DFT results

rock-salt lithium chloride, pressure: 12 GPa / PW91 / hole mass (harmonic mean over directions) 1.083 m_e
ZnAl in R-3m, (0001) biaxial strain, ε = +2% / PBE+D3 / volume 15.5 Å³ per atom
AuGaSeTe in R3m, +1% biaxial strain in (0001), no Poisson relaxation / SevenNet-0 (machine-learned potential) / energy relative to the unstrained cell 2.050 meV/atom / mean in-plane stress, positive in tension 1.111 GPa
Cd3B2Ge3C2 in P-6m2 / DFT-PBE / lattice constant a 3.628 Å / density 6.239 g/cm³ / mean distance to the nearest neighbour 2.222 Å
Na2Li2OSe in R-3m / MACE-MPA-0 (machine-learned potential) (remark: without LO-TO splitting) / top optical phonon 406 cm⁻¹
antimony tritelluride, 2D sheet / DFT-PBE / lowest optical phonon at the zone centre (negative if imaginary) 44.35 cm⁻¹
Fe2BSb in P21, +2.25% biaxial strain in the (001) plane, other dimensions held / DFT-r2SCAN / density of states within about 0.2 eV of the Fermi level 0.474 states/eV per atom / spin polarisation near the Fermi level -42.03 % / largest spin moment on one atom 2.693 μB
GaY2N3 in P3m1 / DFT-PBEsol / hole mass (harmonic mean over directions) 2.374 m_e / shear modulus (Hill average) 34.02 GPa / Young's modulus (Hill average) 93.45 GPa / elastic constant C11 174.2 GPa / elastic constant C12 107.3 GPa